Simulation summary

a Ge dangling bond (backed by three Ge) near the interface of GeO2 on Ge(001) (1.5 Å into the Ge from interface 2, total charge 0, reaction: Ge• + HF → Ge-F + H) was studied in HSE06 (remark: one path at one site in one model; the released atom ends up bonded, not free; the reactants have a lower arrangement; not checked against measurements), where its energy of the initial state relative to the neutral dangling bond alone and HF in the gas equals 0.11 eV.
A Si dangling bond (backed by three Si, a centre of the Pb family) near the interface of Si(110)/SiO2 interface (0.9 Å into the Si from interface 1, total charge 0, reaction: Si• + HF → Si-F + H) was studied in r2SCAN+rVV10 (remark: one path at one site in one model; the released atom ends up bonded, not free; not checked against measurements), where its energy of the initial state relative to the neutral dangling bond alone and HF in the gas equals -0.22 eV, its energy of the transition state relative to the neutral dangling bond alone and HF in the gas equals 0.81 eV, its energy of the final state relative to the neutral dangling bond alone and HF in the gas equals -0.39 eV and its reaction energy from separated reactants to separated products equals 0.18 eV.